Simulation summary

r2SCAN+rVV10 gives the reaction PH3(g) → PH2* + H* (dissociative adsorption) at two atoms of one trimer (bare As and bare As) on clean GaAs(111)B(2×2) slab (1.66 nm² simulation cell) a d(P–As) at the TS (bond formed) of 2.68 Å, a d(H–As) at the TS (bond formed) of 2.88 Å, a transition-state interatomic distance of the P–H bond broken in the reaction of 1.41 Å and a lower bound on ν‡ (imaginary mode, absolute value) of 295 cm^-1.